a-InGaZnO₄ functionalized with OH at 6.9 groups/nm², adsorbed product of the step O-H* + O-W(NtBu)2(NMe2)* → (O)2W(NtBu)2* + HNMe2 (earlier: W(NtBu)2(NMe2)2 binds at O-H and loses NMe2 as HNMe2), adsorption density 0.86 nm⁻² | r2SCAN on r2SCAN+rVV10 geometries (remark: one small patch, and a learned potential made the glass; the surface is metastable, as it has a lower form; the product may have lower forms) | vacuum level with the adsorbate relative to that of the adsorbate-free surface: -0.42 eV
hydroxylated (001) surface of anatase TiO₂ with 4.7 terminal OH groups per nm², adsorbed product of the step O-Ti(C5Me5)(OMe)2* + H2O → O-Ti(C5Me5)(OH)(OMe)* + MeOH (earlier: Ti(C5Me5)(OMe)3 binds at O-H and loses OMe as MeOH), adsorption density 0.78 nm⁻² | r2SCAN on r2SCAN+rVV10 geometries (remark: the real surface's full reconstruction is left out; the product may have lower forms) | vacuum level with the adsorbate relative to that of the adsorbate-free surface: -1.49 eV
Si(100)-(2×1), with one Cl on each dimer atom, reacted tBuNH2 (bonded to the surface, from which Cl came loose), coverage 0.85 per nm² | r2SCAN on r2SCAN+rVV10 geometries (remark: other products may be lower) | vacuum level with the adsorbate relative to that of the adsorbate-free surface: -1.01 eV
hydroxylated α-cristobalite SiO₂(101) (single silanols, 4.9 OH/nm²), adsorbed product of the step O-Zr(NMe2)3* + H → O-Zr(NMe2)2(NMeCH2)* + H2 (earlier: Zr(NMe2)4 binds at O-H and loses NMe2 as HNMe2), adsorption density 0.61 nm⁻² | r2SCAN on r2SCAN+rVV10 geometries (remark: the product may have lower forms) | vacuum level with the adsorbate relative to that of the adsorbate-free surface: -0.38 eV
hydroxylated wurtzite ZnO(0001), with 5.6 bridging OH per nm², intact adsorbed SiMe3(NMe2), coverage 0.92 per nm² | r2SCAN on r2SCAN+rVV10 geometries (remark: the slab has an unscreened polarization field; a bond of the surface opens) | vacuum level with the adsorbate relative to that of the adsorbate-free surface: 0.23 eV
bare alpha-Al₂O₃ (0001), intact adsorbed GaCl3, adsorption density 0.73 nm⁻² | r2SCAN on r2SCAN+rVV10 geometries | vacuum level with the adsorbate relative to that of the adsorbate-free surface: 0.28 eV
hydroxylated (1̄11) facet of m-HfO₂ bearing 2.3 terminal and 2.3 bridging OH groups plus 2.3 adsorbed H₂O per nm², reacted HBr (split into Br (on Hf) and H (on O)), adsorption density 0.76 nm⁻² | r2SCAN on r2SCAN+rVV10 geometries (remark: other products may be lower) | vacuum level with the adsorbate relative to that of the adsorbate-free surface: 0.23 eV
clean (101̄0) surface of GaN, intact adsorbed AsH3, adsorption density 1.01 nm⁻² | r2SCAN on r2SCAN+rVV10 geometries | vacuum level with the adsorbate relative to that of the adsorbate-free surface: -0.76 eV
Si0.5Ge0.5(100), with OH on each dimer's Si and H on its Ge, on alternate sides of the row, reacted Cl2 (split into Cl (on Ge) and Cl (on Si)), coverage 0.82 per nm² | r2SCAN on r2SCAN+rVV10 geometries (remark: one random arrangement of the alloy; other products may be lower) | vacuum level with the adsorbate relative to that of the adsorbate-free surface: 0.46 eV
pristine (0001) facet of β-phase Si₃N₄, reacted SiHMe3 (split into C2H7Si (on N and Si) and CH3 (on Si)), adsorption density 0.67 nm⁻² | r2SCAN on r2SCAN+rVV10 geometries (remark: the surface is metastable, as it has a lower form; other products may be lower) | vacuum level with the adsorbate relative to that of the adsorbate-free surface: -0.79 eV
clean diamond(100)-(2×1) surface with symmetric dimers, reacted H2O (split into OH (on C) and H (on C)), adsorption density 0.99 nm⁻² | r2SCAN on r2SCAN+rVV10 geometries (remark: other products may be lower) | vacuum level with the adsorbate relative to that of the adsorbate-free surface: -0.10 eV
bare rutile SnO2(110), reacted HfCp(NMe2)3 (split into C9H17HfN2 (on O) and C2H6N (on Sn)), coverage 0.78 per nm² | r2SCAN on r2SCAN+rVV10 geometries (remark: other products may be lower) | vacuum level with the adsorbate relative to that of the adsorbate-free surface: -1.63 eV